DFT results

* MnSbS2Cl [Pnma], (010) surface, 5.7 Å film: r2SCAN (remark: not the ground state) electron affinity 4.58 eV
* (11-20) Na2ScO6I surface [R-3, no. 148], 11.0 Å thin film: PBEsol electron affinity 5.31 eV
* (100) PbB2Se4 surface [I422, no. 97], 11.1 Å thin film: r2SCAN+rVV10 electron affinity 3.86 eV
* CaSb2F12 [C2, no. 5], 2D form, 1L: r2SCAN+D4 electron affinity 5.24 eV
* Cd2Hg2ZnSe5 [I-4m2], (100) surface, 4.2 Å film: HISS electron affinity 3.67 eV
* (11-20) ordered Cd0.5Hg0.5S surface [R3m, no. 160], 6.2 Å thin film: LDA electron affinity 4.19 eV
* Cs3K2AuAs2, (11-20) film, about 9 Å thick (on the ordered crystal's own axes): LDA electron affinity 2.50 eV
* monoclinic NaSbS2 [C2/c], (001) surface, 8.5 Å film: HSEsol electron affinity 3.81 eV